DFT results

When VSnS4 (P2/c) is calculated with HSE06+D3(BJ), the total magnetic moment per atom is 0.17 μ_B/atom.
We ran BLYP on the (010) surface of Fe4Co4PtNi (Amm2) (5.4 Å film) and found that its total magnetic moment per atom is 1.94 μ_B/atom.
When the (11-20) surface of NiF3 (R-3) (4.8 Å film) is calculated with HSE06, the total magnetic moment per atom is 0.25 μ_B/atom.
When a (0001) film of Ru4Co (about 11 Å thick ({111} on the underlying cubic axes)) is calculated with r2SCAN (remark: doubtful), the total magnetic moment per atom is 0.35 μ_B/atom.